Computed values

Ta<sub>5</sub>Ru in P4/mmm, #123, (110) face, thickness t = 9.1 Å / DFT (r2SCAN) / mean NN distance 2.711 angstrom / slab thickness d between the centres of the outermost atoms 6.822 angstrom / minimum nearest-neighbour distance 2.570 angstrom
Li3AlGa2O6 in C2/m / G0W0+BSE / 589 nm refractive index with excitonic contributions included 1.873
LiNbIrAl in F-43m, (110) surface, 10.8 Å film / DFT-PBEsol / E<sub>surf</sub> 2.39 J/m²
Pt4S3Se3Te2 in P1 / r2SCAN+D3(BJ) / density of states within about 0.4 eV of the Fermi energy 0.258 states/eV per atom
LiAuP2 in C2/m, Hg substituting for Au, 1 in 12 / DFT (LDA) / calculated gap between the highest occupied and lowest unoccupied levels 0.000 eV
CaInN in P4/nmm, #129, (110) face, thickness t = 10.2 Å / DFT-PBEsol / E<sub>surf</sub> 0.50 J/m²
L12 trinickel silicide / DFT-PBEsol / density of states within about 0.2 eV of the Fermi energy 0.553 states/eV per atom / mean magnitude of the group velocity on the Fermi surface 1.511 10⁵ m/s
MgCd<sub>3</sub>Ga<sub>5</sub> in Fmm2, #42 / hybrid DFT (HSE06) / calculated electronic band gap 0.00 eV
Ba<sub>3</sub>Ca in P-6m2, #187, (11-20) face, thickness t = 8.4 Å / hybrid DFT (HSE06) (remark: doubtful: it includes the strain energy of another functional's geometry) / E<sub>surf</sub> 0.29 J/m²
NbWO<sub>4</sub> in I4<sub>1</sub>md, #109, (110) face, thickness t = 4.9 Å / r2SCAN+rVV10 / workfunction 4.90 eV
rock salt tin telluride, sulfur-for-tellurium substitution (STe), doped with 12.5% sulfur / r2SCANh / calculated largest eigenvalue gap in the neighborhood of the Fermi level 0.352 eV; vs experiment: undoped SnTe (NaCl type, Fm-3m): band gap = 0.18 eV (at L)
Rh<sub>2</sub>Pt in Pnma, #62, (100) face, thickness t = 5.4 Å / DFT (r2SCAN) / E<sub>surf</sub> 2.55 J/m²
ramsdellite titanium dioxide, germanium-for-titanium substitution (GeTi), 1 out of 8 / DFT (LDA) / calculated largest eigenvalue gap in the neighborhood of the Fermi level 2.522 eV / calculated gap between the highest occupied and lowest unoccupied levels 2.522 eV; vs experiment: undoped TiO2 (phase not stated): band gap = 3.1 eV (298 K)
Ir<sub>2</sub>Cu<sub>3</sub>Al<sub>5</sub> in C2/m, #12 / DFT (r2SCAN) / a 11.90 angstrom / cell length b 4.106 angstrom / cell parameter along the c axis 7.019 angstrom
Sr<sub>2</sub>Cu<sub>2</sub>SSeF<sub>2</sub> in P4mm, #99, zinc-for-copper substitution (ZnCu), 1 out of 8 / DFT (r2SCAN) / substitution energy E<sub>sub</sub> 1.35 eV
Y<sub>2</sub>Ni<sub>4</sub>Ge<sub>3</sub>Si in P-4m2, #115, gold-for-nickel substitution (AuNi) (site 2 of 3), 1 out of 16 / DFT (r2SCAN) / density of states within about 0.4 eV of the Fermi energy 0.481 states/eV per atom
Al<sub>2</sub>InGaTeSeS<sub>2</sub> in Pm, #6 / DD-RSH-CAM / calculated electronic band gap 2.44 eV
ordered GaTe<sub>0.25</sub>Se<sub>0.25</sub>S<sub>0.5</sub> in Pm, nanosheet, 1 layer / rVV10 (remark: doubtful) / E<sub>vac</sub> − E<sub>VBM</sub> 5.47 eV
L12 MnPt3 in Pm-3m, (311) surface, 7.0 Å film / DFT-PBEsol / net magnetization 1.09 μB/atom
lanthanum niobate in P2/c, #13 / hybrid DFT (HSE06) / minimum nearest-neighbour distance 1.843 angstrom
Ir<sub>8</sub>SiO<sub>15</sub> in P1, #1, two solute atoms far from each other / HISS / density of states within about 0.4 eV of the Fermi energy 0.363 states/eV per atom
Na<sub>3</sub>CoO<sub>2</sub> in P4<sub>2</sub>/mnm, #136, (100) face, thickness t = 9.3 Å / HISS / net magnetization 0.33 μB/atom
Bi<sub>2</sub>O<sub>2</sub>BrI, neutral iodine-on-bromine antisite (IBr) in a sheet, simulation box of 24 atoms / r2SCAN+D4 (remark: doubtful) / E<sub>vac</sub> − E<sub>VBM</sub> 6.66 eV
NaLi<sub>3</sub>Cu<sub>2</sub>As<sub>2</sub> in Pm, #6 / hybrid DFT (HSE06) (remark: doubtful: it includes the strain energy of another functional's geometry) / mixing enthalpy with respect to Cmcm Na<sub>2</sub>CuAs and Cmcm Li<sub>2</sub>CuAs 27.60 meV atom⁻¹
SrAg2GeSi in I4mm, (100) surface, 6.6 Å film / DFT (LDA) / density of states within about 0.2 eV of the Fermi energy 0.403 states/eV per atom
Sr<sub>4</sub>Ca<sub>3</sub>Au<sub>2</sub> in C2/m, #12, neutral interstitial nitrogen (N<sub>i</sub>), 27-atom supercell, referenced to the pure elements / PET-OMat-S (machine-learned potential) / E<sub>f</sub> -1.52 eV
Nb3Al2C in P4132, N substituting for C, 1 in 4 / hybrid DFT (HSE06) / calculated gap between the highest occupied and lowest unoccupied levels 0.000 eV
tungsten trioxide in P-42<sub>1</sub>m, #113, iridium-for-tungsten substitution (IrW), 1 out of 8 / hybrid DFT (HSE06) / calculated gap between the highest occupied and lowest unoccupied levels 1.262 eV / M<sub>tot</sub> per cell 3 μB / highest spin magnetic moment among all atomic sites 1.334 μB
SrRhF<sub>6</sub> in R-3m, #166, (11-20) face, thickness t = 7.2 Å / r2SCAN+D3(BJ) / E<sub>surf</sub> 0.25 J/m²
MoNi<sub>2</sub>Cu in P4/mmm, #123 / hybrid DFT (HSE06) / calculated electronic band gap 0.00 eV
GeSi<sub>4</sub>C<sub>2</sub> in Cm, #8, neutral missing silicon atom (VSi) (site 1 of 8), simulation box of 42 atoms / GFN1-xTB (tight binding) / density of states within about 0.4 eV of the Fermi energy 0.152 states/eV per atom
Ga3Al2N2P3 in I-4m2 / hybrid DFT (HSE06) (remark: doubtful: it includes the strain energy of another functional's geometry) / enthalpy of formation -0.52 eV per atom